First-principles data

formula	method	remark	result
La(111) on a W-terminated W2B(001) (CuAl2 structure) substrate	r2SCAN+rVV10	-	separation work 3.28 J/m^2; adhesion work (no more than twice the surface energy of the metal) 1.70 J/m^2; equilibrium wetting angle θ_eq 0 deg; equilibrium interface separation d_eq 2.48 Å
NbGa3/diamond(001) contact	r2SCAN with HSE06 band edges	this method failed its lab check	n-type Schottky barrier height 3.80 eV; p-type Schottky barrier height 1.50 eV
GaS/MoxW1−xS2 (x = 0.75) heterobilayer	r2SCAN+rVV10 with HSE06 band edges	-	E_c(GaS) - E_c(Mo0.75W0.25S2) 0.565 eV
P63/mmc Ru(0001) on Pnma Sr3GeO(100)	r2SCAN+rVV10 with HSE06 band edges	this method failed a lab check: a barrier's change between two metals on one substrate	n-type Schottky barrier height 0.72 eV; p-type Schottky barrier height -0.06 eV
crystalline TaTiC2 gate on HfO2, with 4.5 O/nm² at the interface	r2SCAN	a learned potential made the glass	Φ_m of the separated electrode 5.070 eV
Mo(110) on YTaO4(−111) (M′-fergusonite structure)	r2SCAN+rVV10	-	equilibrium interface separation d_eq 1.41 Å
Hf2Ga3/BeTe(110) contact	r2SCAN	-	interface energy E_int 0.84 J/m^2
Im-3m Na(110) on Pnma BaSi2O5(100)	r2SCAN+rVV10	-	shortest nearest-neighbour distance across the interface 2.44 Å; interface dipole barrier 2.23 eV
NbSi2(0001) grown on cubic CdSe(110)	r2SCAN+rVV10	this method failed a lab check: work of separation	ideal work of separation (W_sep) 1.12 J/m^2
crystalline CuTa gate on Al2O3, with 2 O/nm² at the interface	r2SCAN with HSE06 band edges	a learned potential made the glass; doubtful	p-type Schottky barrier height 4.25 eV
AlNbO4(110) on CuCl(110)	r2SCAN+rVV10 with HSE06 band edges	-	E_v(AlNbO4) - E_v(CuCl) -3.66 eV; E_c(AlNbO4) - E_c(CuCl) -0.91 eV
Ti6Ge5(010) grown on HfSi2(010)	r2SCAN+rVV10	-	ideal work of separation (W_sep) 3.24 J/m^2; shortest nearest-neighbour distance across the interface 2.50 Å; work function of Ti6Ge5 minus that of HfSi2 -1.50 eV
amorphous Si0.6Al0.4O1.1N0.47 on 4H-SiC	r2SCAN	a learned potential made the glass	insulator mass density ρ 2.559 g/cm3; optical permittivity of the dielectric 2.725
Ti5Te4(110) grown on Ba2NF(10-14)	r2SCAN+rVV10	this method failed a lab check: work of separation	ideal work of separation (W_sep) 1.05 J/m^2
CaNb2O6(010) grown on BeSe(110)	r2SCAN+rVV10	-	ideal work of separation (W_sep) 0.96 J/m^2; shortest nearest-neighbour distance across the interface 1.59 Å; interface dipole barrier -1.32 eV
OsB2/GaN(0001) contact	r2SCAN with HSE06 band edges	this method failed its lab check	n-type Schottky barrier height 0.46 eV; p-type Schottky barrier height 2.69 eV